NaLi2CuBr4 [I-42m], Br vacancy | HSE06 | transition level (1+/1-) above Ev 2.76 eV | transition level (1+/1-) below Ec 1.27 eV
C12H10MgO5S [C2/c, monoclinic], N incorporated on the O sublattice, Wyckoff position 8f (0.02, 0.24, 0.97) | r2SCAN+rVV10 with HSE06 band edges | no. of unpaired e⁻ (charge 0) 1 | no. of unpaired e⁻ (charge -1) 0.00